DFT results

initially bare Si₀.₅Ge₀.₅(100)-p(2×2) with buckled dimers after adsorption of 1.6 O per nm², A = 1.23 nm² per surface cell by r²SCAN+rVV10 (remark: a rebuilt layer, which a real surface needn't reach; from a provisional projection; one random arrangement of the alloy) -> average per-bond O–Si ICOHP of introduced oxygen (coordinated by 3 Si, at least one exceeding its height by more than 0.6 Å) -5.74 eV, mean O–Si bond index ICOBI for added O located more than 0.6 Å below the topmost of its 3 bonded Si 0.55
α-cristobalite SiO2(101) with 4.9 single silanols per nm², band of the C-C stretch of CH bonded to two C and Hf (the higher in wavenumber of 2 such; 4 modes per cell) at the reacting site after the step O-H* + HfCp2Me2 → O-Hf(C5H5)2Me* + CH4, 1.6 nm² cell by GGA-PBEsol (remark: not checked against measurements; the product may have lower forms; rough, from few k-points) -> IR band intensity per simulation cell (sum over both field directions parallel to the surface) 3.0 km/mol
amorphous In-Ga-Zn oxide (In:Ga:Zn = 3:2:1), O atom (bonded to 2 In and 1 Ga; 3.13 Å from the defect) at an O vacancy (charge 0; the missing O was bonded to 2 In and 1 Ga; nearest metals In at 1.5 Å, In at 1.8 Å, Ga at 2.2 Å, In at 3.6 Å and Ga at 3.7 Å) by r²SCAN (remark: not checked against measurements; a learned potential made the glass; the structure isn't a minimum in HSE06; with the core hole its sign may differ) -> O 1s XPS binding energy shift (initial-state approximation) referenced to the mean of all O sites in the defect-free film -0.28 eV, O 1s binding energy shift without final-state effects, relative to the same atom in the absence of the defect 0.13 eV
bare Rh(111), C atom (bonded to 3 H and S) of intact adsorbed MeSH, coverage 1.01 per nm² by PBEsol ΔSCF on r²SCAN+rVV10 geometries (remark: its lab check passed, but had no case like this; at best metastable, as a reacted form is lower) -> C 1s binding energy (referenced to the Fermi level, calibrated to one measured line) 284.89 eV